DFT results

Compound	Symmetry	Theory	Result
BaFe(SO4)2	P-1	r2SCAN+U	electron density-of-states effective mass 16 m0; effective density of states at the conduction band edge at room temperature 1.6e+21 cm^-3; ΔE to next CB (same spin) 0.05 eV; density of states effective mass of holes 32 m0; effective density of states in the valence band at room temperature 4.6e+21 cm^-3; ΔE to next VB (same spin) 1.47 eV
KNaCoCl4	P21/m	r2SCAN+U+rVV10	electron density-of-states effective mass 21 m0; effective density of states at the conduction band edge at room temperature 2.4e+21 cm^-3; ΔE to next CB (same spin) 0.00 eV; hole effective mass 18 m0; density of states effective mass of holes 13 m0; effective density of states in the valence band at room temperature 1.1e+21 cm^-3
Bi2CoSnO6	P21/c	r2SCAN+U	electron density-of-states effective mass 6.4 m0; effective density of states at the conduction band edge at room temperature 4.1e+20 cm^-3; ΔE to next CB (same spin) 0.00 eV; hole effective mass 5.7 m0; density of states effective mass of holes 8.9 m0; effective density of states in the valence band at room temperature 6.6e+20 cm^-3
CsTlFe2Br8	P-1	r2SCAN+U+rVV10	electron density-of-states effective mass 15 m0; effective density of states at the conduction band edge at room temperature 1.4e+21 cm^-3; ΔE to next CB (same spin) 0.00 eV; hole effective mass 3.7 m0; density of states effective mass of holes 4.5 m0; effective density of states in the valence band at room temperature 2.4e+20 cm^-3
YCuHfS4	Imma	r2SCAN	electron density-of-states effective mass 0.24 m0; effective density of states at the conduction band edge at room temperature 3e+18 cm^-3; gap to the next-higher conduction band 0.48 eV; hole effective mass 0.57 m0; density of states effective mass of holes 0.72 m0; effective density of states in the valence band at room temperature 1.5e+19 cm^-3
Na2Ag2US4	C2/m	r2SCAN	electron density-of-states effective mass 3.4 m0; effective density of states at the conduction band edge at room temperature 1.6e+20 cm^-3; ΔE to next CB (same spin) 0.11 eV; ΔE from CBM to opposite-spin CBM 0.61 eV; hole effective mass 2.3 m0; density of states effective mass of holes 2.9 m0
Rb4Sm3BiS8	R-3m	r2SCAN+rVV10	electron density-of-states effective mass 1.1 m0; effective density of states at the conduction band edge at room temperature 2.8e+19 cm^-3; gap to the next-higher conduction band 0.00 eV; hole effective mass 1.6 m0; density of states effective mass of holes 6.6 m0; effective density of states in the valence band at room temperature 4.3e+20 cm^-3
PtCrSnO6	P42nm	r2SCAN	electron density-of-states effective mass 9.4 m0; effective density of states at the conduction band edge at room temperature 7.2e+20 cm^-3; ΔE to next CB (same spin) 0.00 eV; ΔE from CBM to opposite-spin CBM 1.18 eV; hole effective mass 2.2 m0; density of states effective mass of holes 4.4 m0
AlCrV2O6	R3	r2SCAN+U	electron density-of-states effective mass 2.6 m0; effective density of states at the conduction band edge at room temperature 1e+20 cm^-3; ΔE to next CB (same spin) 0.24 eV; ΔE from CBM to opposite-spin CBM 1.20 eV; hole effective mass 6.3 m0; density of states effective mass of holes 6.6 m0
FeMoO4F	C2/c	r2SCAN+U	electron density-of-states effective mass 6.5 m0; effective density of states at the conduction band edge at room temperature 4.2e+20 cm^-3; ΔE to next CB (same spin) 0.00 eV; hole effective mass 5.2 m0; density of states effective mass of holes 8.2 m0; effective density of states in the valence band at room temperature 5.9e+20 cm^-3
C18H18O	P21	r2SCAN+rVV10	electron density-of-states effective mass 10 m0; effective density of states at the conduction band edge at room temperature 8.3e+20 cm^-3; gap to the next-higher conduction band 0.00 eV; hole effective mass 21 m0; density of states effective mass of holes 9.5 m0; effective density of states in the valence band at room temperature 7.4e+20 cm^-3
KAuH2	Pnma	r2SCAN	electron density-of-states effective mass 1.3 m0; effective density of states at the conduction band edge at room temperature 3.6e+19 cm^-3; gap to the next-higher conduction band 0.18 eV; hole effective mass 5.3 m0; density of states effective mass of holes 7.5 m0; effective density of states in the valence band at room temperature 5.1e+20 cm^-3